Computed values

the gas-phase reaction GaBr3(AsH3) → GaBr3 + AsH3 / PBE0-D3(BJ) / Ga-As distance to the leaving ligand in the reactant: 2.591 Å / total Wiberg-Mayer bond order to the leaving ligand: 0.53 / relaxed force constant of the bond that breaks: 53 N/m / Bader charge on the leaving ligand in the reactant: 0.20 e / electronic dissociation energy to unrelaxed fragments: 89 kJ/mol